When Na2RbPS4 (space group I-42m) is calculated with LDA, the ΔHf is -1.0 eV per atom.

When Ge6SiC (space group P3m1, #156) ((0001) plane strained biaxially by +0.75%) is calculated with r2SCAN, the unit cell dimension a is 3.842 Å, the unit-cell parameter c is 12.51 Å, the density is 4.941 g/cm³, the mean distance to the closest neighbouring atom is 2.272 Å, the minimum first-shell distance around Si is 2.366 Å and the first-shell Si bond distance (max.) is 2.388 Å.

When MgGa2S3Te (space group P1, #1) is calculated with r2SCAN, the calculated band gap is 2.7 eV.

We ran HSE06 on ordered Mg0.25Cd0.75Se0.25Te0.75 (space group P3m1, #156) (under uniaxial strain of +0.75% in the [11-20] direction) and found that its calculated band gap is 1.4 eV.

We ran rev-vdW-DF2 on ScZrV2Sb2 (space group I4mm, #107) and found that its ΔHf is -0.5 eV per atom.

We ran HSE06 on Ga6N5As (space group P31m) and found that its calculated minimum direct band gap is 2.181 eV and its harmonic average of the effective mass of holes over crystal directions is 0.445 m₀.

When Sc2CuGa3 (space group Pmm2, #25) is calculated with PBEsol, the V/N is 17 Å^3/atom.

When ordered In0.5Al0.5P0.25As0.75 (space group P-4m2, #115) is calculated with PBEsol, the ΔHf is -0.3 eV per atom.

We ran HSE06 on GaAl5N6 (space group P3m1) (-3% uniaxial strain along [0001], other dimensions held) and found that its calculated minimum direct band gap is 4.940 eV.

When CoCuIn3 (space group P3m1, #156) ((11-20) plane strained biaxially by +3%) is calculated with r2SCAN, the lattice strain Δd/d0 of the (11-20) planes is -2.520 %.

When SrGeF (space group R-3m, #166) is calculated with HSE06, the calculated band gap is 1.1 eV.

We ran r2SCAN+D3(BJ) on RbTlS (space group P3m1) and found that its V/N is 33 Å^3/atom.

We ran SCAN on GaAsO3 (space group R3m) and found that its harmonic average of the effective mass of holes over crystal directions is 1.596 m₀.

We ran MACE-MPA-0+D3(BJ) (machine-learned potential) on ordered BaHf0.5Zr0.5O3 (space group Fm-3m, #225) ((001) plane strained biaxially by -1%) (remark: without LO-TO splitting) and found that its highest optical phonon frequency at Γ is 799 cm^-1.

We ran PBEsol on RbKMgO2 (space group I4mm, #107) and found that its lowest Γ-point phonon frequency excluding acoustic modes (imaginary reported as negative) is 48.68 cm^-1.

When Hf2ZrInC (space group P4/mmm, #123) (in the Hf2TiInC lattice) is calculated with SG4, the calculated band gap is 0.0 eV.

We ran WC on Nb2Mo3 (space group R-3m) and found that its density of states within about 0.2 eV of the Fermi energy is 0.570 states/eV per atom.

When Cu2HgGeTe2SSe (space group Cm) is calculated with MS-PBEl, the density of states within about 0.2 eV of the Fermi energy is 0.070 states/eV per atom.

When ordered In0.75Al0.25As0.5Sb0.5 (space group Cmm2, #35) (under uniaxial strain of +0.5% in the [010] direction) is calculated with SevenNet-l3i5 (machine-learned potential), the lowest Γ-point phonon frequency excluding acoustic modes (imaginary reported as negative) is 41.44 cm^-1.

When TiPdGe (space group P-62m, #189) ([11-20] axis strained by +1%, remaining dimensions unchanged) is calculated with HSE06, the density of states within about 0.2 eV of the Fermi energy is 0.215 states/eV per atom, the energy relative to the unstrained structure is 1.210 meV atom⁻¹ and the stress along the uniaxial loading direction (positive for tension) is 2.495 GPa.

When KHI2 (space group R-3m, #166) is calculated with r2SCAN, the harmonic average of the effective mass of holes over crystal directions is 1.043 m₀.

When Au2CuSbSe4 (space group I-42m) is calculated with r2SCAN+D4, the density of states within about 0.4 eV of the Fermi energy is 0.439 states/eV per atom.

When ordered CdTe0.75S0.25 (space group P-43m, #215) is calculated with PET-OMAD-S (machine-learned potential), the ΔHf is -0.4 eV per atom.

When GdTmIn (space group P63/mmc, #194) is calculated with HSE06, the total magnetic moment per atom is 2.7 μ_B/atom.